Computed values

Formula & Space group & System & Method & Remark & Result \\
\hline
Gd$_3$Ag$_3$SiGe$_2$ & P$\bar{6}$, hexagonal & - & DFT (r2SCAN) & - & volume 21 Å³ per atom \\
ordered Ta$_{1.75}$Nb$_{0.25}$Au & I4mm, tetragonal & - & PET-MAD-S 1.6 (machine-learned potential) & - & shear modulus (Hill average) 53.80 GPa; Young's modulus (Hill average) 145.7 GPa; highest zone-centre vibration of the computed cell 188.5 cm⁻¹; energy of mixing from Nb2Au and Ta2Au in the P4/nmm structure -1.448 meV/atom; Poisson's ratio (Hill average) 0.354; longitudinal speed of sound in a polycrystal 3.768 km/s \\
GaAl2N2P & P3m1 & (11-20) surface, 8.3 Å film & PET-OMAD-S (machine-learned potential) & - & surface energy 0.9 J/m² \\
eulytite (Bi$_4$Si$_3$O$_{12}$) & - & zinc-for-bismuth substitution, 1-in-8 replacement & DFT-PBEsol & - & substitution energy 2.4 eV \\
Sr$_2$P$_2$O$_7$ (110) surface & C2/m, monoclinic & film thickness 5.7 Å & DFT (r2SCAN) & - & ionization potential 5.5 eV \\
Mg$_8$Ag$_6$Sn & R$\bar{3}$, rhombohedral & - & DFT-PBEsol & - & volume 21 Å³ per atom \\
SrYSb (001) surface & I4/mmm, tetragonal & film thickness 8.6 Å & DFT-PBEsol & - & work function 2.1 eV \\
Rb2Mg3GeP4 & C222 & Si substituting for P, 1 in 16 & hybrid DFT (HSE06) & - & theoretical widest gap near the Fermi level 0.898 eV; theoretical gap between filled and empty levels 0.898 eV; net spin moment of the cell 1 μB; largest spin moment on one atom 0.296 μB \\
Y$_2$AuCuSi$_2$ (11$\bar{2}$0) surface & P$\bar{6}$m2, hexagonal & film thickness 8.3 Å & DFT-PBEsol & doubtful & density of states within about 0.2 eV of the Fermi level 0.387 states/eV per atom \\
CoSn$_2$ & I4/mcm, tetragonal & zirconium-for-cobalt substitution, 1-in-8 replacement & DFT (r2SCAN) & - & substitution energy -0.4 eV \\
Nb3C2 & P4/mbm & - & DFT-PBEsol & - & bulk modulus 278 GPa \\
GaGe3C3N & Pm & - & DFT (LDA) & - & formation energy 0.1 eV per atom \\
ordered Hf$_{0.5}$Zr$_{0.5}$As$_{0.5}$P$_{0.5}$ & R3m, rhombohedral & - & N12 & - & theoretical band gap 0.0 eV \\
LaRhNiSi2 & I-4m2 & - & DFT (r2SCAN) & - & lattice constant a 4.108 Å; lattice constant c 10.08 Å; density 6.966 g/cm³; mean distance to the nearest neighbour 2.542 Å; shortest distance between two atoms 2.381 Å \\
MgLa$_2$Cu$_2$ (101) surface & P4/mbm, tetragonal & film thickness 3.5 Å & optPBE-vdW & - & density of states within about 0.2 eV of the Fermi level 1.511 states/eV per atom \\
CoCl$_3$ & - & neutral cobalt-site vacancy in a sheet, supercell of 32 atoms, under chlorine-rich conditions & SevenNet-0+D3(BJ) (machine-learned potential) & - & formation energy 0.6 eV \\
ordered GeSe$_{0.5}$Te$_{0.5}$ (11$\bar{2}$0) surface & R3m, rhombohedral & film thickness 6.1 Å & DFT (r2SCAN) & - & surface energy 0.4 J/m² \\
La$_3$Rh$_2$In$_3$ (010) surface & C2/m, monoclinic & film thickness 4.8 Å & DFT-PBEsol & - & surface energy 1.1 J/m² \\
Sr4IrAu & P4/mmm & (101) surface, 16.9 Å film & hybrid DFT (HSE06) & - & density of states within about 0.2 eV of the Fermi level 0.318 states/eV per atom \\
ordered Ta$_{0.5}$Nb$_{0.5}$WSe$_4$ & P3m1, trigonal & neutral selenium-site vacancy (site 1 of 8), simulation box of 36 atoms & r²SCAN+rVV10 & - & mean outward shift of the defect site's first shell of neighbours 0.468 Å; largest shift of a host atom 1.653 Å \\
Pd$_8$InAl$_2$ & P$\bar{1}$, triclinic & - & DFT (r2SCAN) & - & lattice constant a 4.077 Å; lattice constant b 6.306 Å; lattice constant c 7.146 Å \\
MnCl$_2$Br$_2$ & P$\bar{1}$, triclinic & rhenium-for-manganese substitution, 1-in-6 replacement & evGW0@r²SCAN & - & theoretical widest gap near the Fermi level 1.295 eV; theoretical gap between filled and empty levels 1.295 eV \\
HfPt9Sn2 & P4/mmm & neutral Hf-on-Pt antisite (site 2 of 4), 24-atom cell, from the pure elements & DFT (r2SCAN) & - & formation energy -0.9 eV \\
ordered MoS$_{1.25}$Se$_{0.75}$ & P3m1, trigonal & - & r²SCAN+D3(BJ) & - & lattice constant a 3.219 Å; lattice constant c 25.16 Å \\